Calculated properties

monolayer of MgCl2 stacked on an identically oriented SnS2 monolayer in the AbC BcA arrangement, sites lettered from the bottom, anions in capitals, strained to a common lattice by optB86b-vdW (remark: not checked against measurements) → energy relative to AbC AbC stacking 1.67 meV per unit cell, interlayer spacing between the facing atomic planes 3.109 Å, electrostatic potential step (vacuum above minus below) 93.1 mV, interlayer shear mode of rigid layers 18.3 cm-1, interlayer breathing mode of rigid layers 38.2 cm-1
parallel bilayer of CdCl2 on ZrSe2 with its upper layer shifted 5/6 of the cell's long diagonal from AbC CaB stacking, sites lettered from the bottom, anions in capitals, strained to a common lattice, AbC AbC is at 1/3 by r²SCAN+rVV10 (remark: not checked against measurements) → energy relative to AbC AbC stacking 43.75 meV per unit cell, interlayer spacing between the facing atomic planes 3.461 Å, electrostatic potential step (vacuum above minus below) 66.3 mV
heterobilayer of ZrSSe atop PtSe2 obtained from AbC CaB stacking by shifting the upper layer 7/12 of the cell's long diagonal, S-Zr-Se from the bottom, sites lettered from the bottom, anions in capitals, strained to a common lattice, AbC AbC is at 1/3 by r²SCAN+rVV10 (remark: not checked against measurements) → energy relative to AbC AbC stacking 23.04 meV per unit cell, interlayer spacing between the facing atomic planes 3.162 Å, electrostatic potential step (vacuum above minus below) -103.1 mV